Calculated properties

In6LuScO2 [Fm-3m, No. 225] was studied in rMS-RPBEl, where its electronic density of states near the Fermi level (within about 0.2 eV) equals 0.764 states/eV per atom.

FrPtCl6 [R-3m, No. 166] was studied in PET-MAD-S 1.6 (machine-learned potential), where its formation enthalpy equals -0.99 eV per atom.

MoNb2W3 [P4/mmm] was studied in DFT-r2SCAN (remark: without LO-TO splitting), where its maximum zone-center phonon frequency (no LO-TO splitting) equals 263 1/cm.

Mg2YAg3 [P4/mmm] (on the lattice of Mg2YPd3) was studied in HSE12s, where its theoretical VBM–CBM gap equals 0.00 eV.

CsBaP [P4/nmm, No. 129] was studied in HLE16, where its m_e* equals 1.16 mₑ.

Within HSE06+BSE, tetragonal perovskite cesium strontium chloride is found to have a refractive index at 589 nm including excitonic effects of 1.771.

TiCo2Ga [Fm-3m, No. 225] (+1.5% (001) biaxial strain) was studied in WC, where its magnetic moment equals 0.24 μB/atom. Measurements on unstrained TiCo2Ga (L2_1, Fm-3m) find a saturation moment per atom of 0.205 μB.

ZrVP [P-62m, No. 189] was studied in PBEsol+SOC, where its magnetic moment equals 0.33 μB/atom.

Within DFT-PBEsol, BaZnCd [C2/m, No. 12] is found to have a bulk elastic modulus of 33 GPa.

Within DFT-r2SCAN, CoPt3Si8 [Pm-3m] is found to have an atomic volume of 15.0 Å³/atom.

Mn2FeZn [P4/mmm, No. 123] was studied in WC, where its electronic density of states near the Fermi level (within about 0.2 eV) equals 0.876 states/eV per atom, its mean carrier speed at the Fermi energy equals 1.616 10⁵ m/s, its spin polarisation of the electronic states near the Fermi level equals 34.28 % and its largest atomic spin magnetic moment equals 2.307 μB.

Within DFT-r2SCAN, CuAuCdGeTe4 [I-4, No. 82] is found to have a formation enthalpy of -0.19 eV per atom.

Ni4Mg3In5 [P-43m, No. 215] was studied in DFT-HSE06, where its formation enthalpy equals -0.14 eV per atom.

W2TiSiC4 [P3m1, No. 156] ((0001) in-plane biaxial strain of +2%, no out-of-plane cell relaxation) was studied in DFT-PBEsol (remark: without LO-TO splitting), where its maximum zone-center phonon frequency (no LO-TO splitting) equals 689 1/cm.

BeZn4S3Se2 [R3m] was studied in vdW-DF2, where its atomic volume equals 21.8 Å³/atom.

Within DFT-r2SCAN, HfTiTa6Si4 [Amm2, No. 38] is found to have a formation enthalpy of -0.65 eV per atom.